First-principles data

H₂Hg₂SiO₅ (Imm2, #44) / r²SCAN / computed direct band gap 1.481 eV
ordered AlSe₀.₅S₀.₅ (R3m, #160) / r²SCAN+D3(BJ) / computed direct band gap 2.832 eV